DFT results

Q: What does SCAN give for SbSeO (space group I4/mmm) (on the lattice of SbSO)?
A: The density of states within about 0.2 eV of the Fermi level is 0.098 states/eV per atom.

Task: estimate the HSE06@PBE result for 2H-PbI$_2$.
Answer: calculated band gap 2.9 eV
In the lab, PbI2 (P-3m1) shows a band gap of 2.3 eV (hexagonal, 300 K, direct).

Task: estimate the LDA result for Rb$_2$MoOCl$_5$ (space group I4mm) (+2% biaxial strain in the (110) plane) (remark: doubtful: the gap is so narrow that the bands may be inverted).
Answer: mean electron mass 1.65 electron masses

Task: estimate the LDA result for Mg2NiLi (space group Fm-3m).
Answer: elastic constant C44 52.41 GPa, Poisson's ratio (Hill average) 0.268, longitudinal speed of sound in a polycrystal 6.202 km/s, transverse speed of sound in a polycrystal 3.492 km/s and elastic Debye temperature 470.3 K

Task: estimate the BEEF-vdW result for Zr6SiSb2 (space group P-62m).
Answer: energy of formation -0.7 eV per atom

Q: What does HSE06 give for 3R-AgAlO$_2$ (-1.5% uniaxial strain along [11-20])?
A: The calculated smallest direct gap is 4.129 eV, the median energy of the optical transitions is 6.884 eV, the energy relative to the unstrained cell is 2.441 meV/atom and the uniaxial stress, positive in tension is -4.441 GPa.

Q: What does HSE06+D3(BJ) give for Ca3Fe2O5Br2 (space group I4/mmm) (-4.5% biaxial strain in the (001) plane, other dimensions held) (remark: doubtful: the k-mesh, or the interpolation on it, may be too coarse)?
A: The calculated band gap is 0.0 eV.

Q: What does RS-DDH give for Cs$_2$Rb$_2$HgSb$_2$ (space group R-3m) (+2% biaxial strain in the (0001) plane, other dimensions held)?
A: The calculated smallest direct gap is 1.681 eV.

Task: estimate the vdW-DF-cx result for Mg2AgAlTe4 (space group I-42m).
Answer: hole mass (harmonic mean over directions) 0.425 m_e

Q: What does HSE06 give for spinel CdGa2O4 (space group Fd-3m) (at 4 GPa)?
A: The Poisson's ratio (Hill average) is 0.359, the longitudinal speed of sound in a polycrystal is 6.452 km/s, the transverse speed of sound in a polycrystal is 3.026 km/s and the elastic Debye temperature is 452.6 K.

Task: estimate the GGA-PBEsol result for InS (space group P41212).
Answer: median energy of the optical transitions 4.173 eV

Task: estimate the PBEsol+DMFT result for Ni2GaS3 (space group Cm).
Answer: largest lasting moment of a d shell in the paramagnet 0.328 μB, largest instantaneous moment of a d shell 1.073 μB and mass enhancement of the quasiparticles 1.831

Q: What does MACE-MPA-0 (machine-learned potential) give for CaCu$_2$Al (space group R-3m)?
A: The volume is 20 Å³ per atom.

Task: estimate the r²SCAN result for MgCu$_2$WN$_4$ (space group I-42m) (-3% uniaxial strain along [100]).
Answer: density of states within about 0.2 eV of the Fermi level 0.610 states/eV per atom, energy relative to the unstrained cell 2.615 meV/atom and uniaxial stress, positive in tension -2.268 GPa

Task: estimate the r²SCAN result for Ba$_5$Ga (space group P4/mmm).
Answer: lattice constant a 4.222 Å, lattice constant c 18.33 Å, density 3.844 g/cm³ and mean distance to the nearest neighbour 3.872 Å

Task: estimate the PBEsol+D3(BJ) result for SbAs (space group Pmma) (Pmma order with 33% unlike pairs) (remark: doubtful).
Answer: density of states within about 0.4 eV of the Fermi level 0.222 states/eV per atom